DFT results

We ran r2SCAN+U+rVV10 on Tl2InVCl6 (thallium indium vanadium chloride) in P-1, no. 2 and found that its enthalpy of formation is -1.25 eV atom⁻¹. We ran r2SCAN+rVV10 on Fr4HfTe4 (francium hafnium telluride) in I-42m, no. 121 and found that its VB1–VB2 splitting is 0.00 eV. We ran r2SCAN + SOC on PbLa2I2 (lead lanthanum iodide) in P-3m1, no. 164 and found that its spin-orbit-induced spin splitting in the valence band is 0.00 meV, its valence-band spin-splitting coefficient α is 0.00 eV Å, its spin-splitting energy ΔE (CB) is 0.00 meV and its conduction-band spin-splitting coefficient α is 0.00 eV Å. We ran r2SCAN+rVV10 on Rb3U2ZrSe6 in C2/m and found that its total magnetic moment per atom is 0.00 Bohr magnetons per atom.